Computed values

[PET-OMAD-S (machine-learned potential)] Mg3GaN (Pm-3m, No. 221): bulk modulus B0 = 73 GPa
[r²SCAN+rVV10] PdTeSe4 (C2/m): formation energy per atom = -0.1 eV/atom
[PBEsol] BaZn2GeSi (I4mm, No. 107): bulk modulus B0 = 66 GPa
[HSE06] Cs2TlVSe4 (I-42m, No. 121), -2.25% uniaxial strain along [110] (remark: without LO-TO splitting): ω_max(Γ) = 387 1/cm
[r²SCAN+SOC] RbZnAuS2 (Cmme, No. 67): calculated Eg = 2.0 eV
[HSE06] GaAl2Sb3 (C2221): calculated Eg = 1.5 eV
[r2SCAN] V2Cu3Ir3 (P-6m2): ρ = 13.89 g/cm³, average distance from each atom to its closest neighbor = 2.600 Å, lattice parameter a = 5.345 Å, c-axis lattice parameter = 4.201 Å, mean bond length between the Cu site and its 12 nearest neighbours = 2.638 Å
[r²SCAN+D3(BJ)] PdPt2TeS4Se (P1) (remark: without LO-TO splitting): ω_max(Γ) = 332 1/cm
[r²SCAN+SOC] Ti2Mg (Cmcm, No. 63): DOS within ~0.2 eV of EF = 1.033 states/eV per atom
[SevenNet-0 (machine-learned potential)] PdSi2 (I4/mcm): min. optical phonon freq. at Γ (imag. as negative) = -143.9 1/cm
[r2SCAN] NbNiSi2 (P4/nmm, No. 129): volume per atom = 14 Å³ per atom
[PBEsol] HfW3B4 (Pmm2, No. 25): bulk modulus B0 = 309 GPa
[PET-OMat-S (machine-learned potential)] ZrTiAs2 (P-6m2, No. 187): formation energy per atom = -1.0 eV/atom
[GAM] BeZn3TeS3 (R3m, No. 160): elastic stiffness constant C13 = 28.99 GPa, elastic stiffness constant C33 = 119.2 GPa, elastic stiffness constant C44 = 30.67 GPa, isotropic Poisson ratio (VRH) = 0.257, longitudinal sound velocity vl (polycrystalline) = 4.981 km/s, vt (polycrystal) = 2.850 km/s
[PBEsol] TaRhAuMn (I-4m2, No. 119), on the lattice of TaRhNiMn: DOS within ~0.4 eV of EF = 0.638 states/eV per atom, maximum zone-centre phonon frequency ω_max of the modelled cell = 275.2 1/cm, maximum local spin moment = 2.463 Bohr magnetons
[PET-MAD-S 1.6 (machine-learned potential)] RuCu8 (I4/mmm, No. 139): min. optical phonon freq. at Γ (imag. as negative) = 132.7 1/cm
[r²SCAN+rVV10] Ba3PbSbSe2Br (Immm): DOS within ~0.4 eV of EF = 0.119 states/eV per atom
[PBEsol] VIrSn (F-43m, No. 216): formation energy per atom = -0.3 eV/atom
[PBEsol] Rb2YSbTe4 (P2/m): volume per atom = 36 Å³ per atom
[PBEsol] AlPt (P4/mmm, No. 123): volume per atom = 14 Å³ per atom
[PET-OMat-S (machine-learned potential)] AgGa5Te8 (P-42m, No. 111): volume per atom = 32 Å³ per atom
[HSE06] Fr4ZnSb2 (R-3m): min. optical phonon freq. at Γ (imag. as negative) = 18.18 1/cm
[PBEsol] Mg3Nb2O8 (R-3m, No. 166): volume per atom = 12 Å³ per atom
[SevenNet-0 (machine-learned potential)] V4Mo3W (Fmmm, No. 69) (remark: doubtful: it relaxed to a cell whose proportions differ from the given one's by over 8%): maximum zone-centre phonon frequency ω_max of the modelled cell = 236.9 1/cm